According to LDA, W2ZnC (R-3m) has a density of states within about 0.2 eV of the Fermi level of 0.475 states/eV per atom and a mean Fermi velocity of 4.088 10⁵ m/s.
According to PBEsol, GeSi7 (R-3m) (+2.4% biaxial strain in the (0001) plane) has a density of states within about 0.2 eV of the Fermi level of 0.458 states/eV per atom, an energy relative to the unstrained cell of 12.08 meV/atom and a mean in-plane stress, positive in tension of 3.535 GPa.
According to PBEsol, LaZnGa2 (Cmcm) has a density of states within about 0.2 eV of the Fermi level of 0.397 states/eV per atom.
At the LDA level, AsP3 (R3m, #160) (-0.75% biaxial strain in the (0001) plane) shows a density of states within about 0.2 eV of the Fermi level of 0.203 states/eV per atom and a mean Fermi velocity of 5.974 10⁵ m/s.
According to PBEsol, rhodplumsite (Rh3Pb2S2) (+0.8% biaxial strain in the (0001) plane) has a density of states within about 0.2 eV of the Fermi level of 0.560 states/eV per atom, an energy relative to the unstrained cell of 1.505 meV/atom and a mean in-plane stress, positive in tension of 1.572 GPa.
According to r²SCAN+rVV10, Ti5MoRh4 (P4/mmm) has a density of states within about 0.2 eV of the Fermi level of 0.836 states/eV per atom.
At the LDA level, Pb4HgSe2Te3 (I4mm, #107) shows a density of states within about 0.2 eV of the Fermi level of 0.427 states/eV per atom.
According to LAK, Sr3PtAl2InSn2 (Amm2, #38) has a density of states within about 0.2 eV of the Fermi level of 0.391 states/eV per atom.